DFT results

In4Se3S (space group Cm)
functional: PBE+D3(BJ)
unit-cell edge length a: 16.66 angstrom
b-axis length: 3.999 angstrom
c: 6.920 angstrom
density ρ: 5.296 g/cc
mean NN distance: 2.615 angstrom
lattice angle β of the conventional cell: 97.90 deg

ordered CdS$_{0.25}$Te$_{0.75}$ (space group Pmm2, #25)
functional: PET-OMat-S+D3(BJ) (machine-learned potential)
mean atomic volume: 32.0 Å³/atom

ordered RuP$_{0.5}$As$_{0.5}$ (space group Pmc2$_1$, #26)
functional: SevenNet-l3i5 (machine-learned potential)
mean atomic volume: 14.9 Å³/atom

gallium aluminum phosphide (Ga$_2$AlP$_3$) (space group P3m1, #156), (11$\bar{2}$0) surface plane, 7.7 Å thick film
functional: PW91
electron affinity (EA): 4.28 eV